Calculated properties

formula & space group & system & theory & remark & result \\
\hline
AlCoBa2 & No. 160 & - & PBEsol & - & incompressibility 17 GPa \\
Ni2Sr2Si5Ge & No. 38 & - & r2SCAN & - & average volume per atom 17.3 A^3/atom \\
Zn3CdS3Te & No. 8 & +1.5% uniaxial deformation along [100] & Stillinger-Weber (force field) & without LO-TO splitting & highest Γ-point phonon frequency 433 cm-1 \\
Zn3CaBa2O3S3 & No. 146 & - & r²SCAN+D3(BJ)-ATM & - & theoretical band-gap energy 3.05 eV \\
InNi2Nb & No. 123 & - & PBEsol & - & average volume per atom 14.8 A^3/atom \\
InScY2N4 & No. 25 & - & AK13 & - & theoretical band-gap energy 1.52 eV \\
YTeBr & No. 59 & ε_biax = +2% in the (001) plane & HSE06+D3 & - & lattice parameter along the a axis 4.306 Å; lattice parameter b 6.200 Å; lattice constant c 8.182 Å; ρ 4.506 g cm⁻³; mean distance to the closest neighbouring atom 2.907 Å; shortest bond length from Y to its first coordination sphere 2.821 Å \\
In6Sb3Te2Se & C2/m & on the lattice of Y6Sb3Te2Se & r2SCAN & - & theoretical band-gap energy 0.00 eV \\